Simulation summary

formula	space group	case	theory	energy measured from that of the Cmmm ordering with an unlike-pair fraction of 67% [meV atom⁻¹]
hafnium tantalum carbide (HfTa2C)	Cmmm	Cmmm ordering, 44% unlike pairs	SevenNet-l3i5 (machine-learned potential)	114.1